Computed values

| Formula | Symmetry | System | Functional | Ionization potential (IP) [eV] |
|---|---|---|---|---|
| Ba3Ga3TaSi2O14 | P321, No. 150 | (10-10) face | r²SCAN | 5.67 |
| In2AlP3 | I-4m2, No. 119 | (116) face | r²SCAN | 5.62 |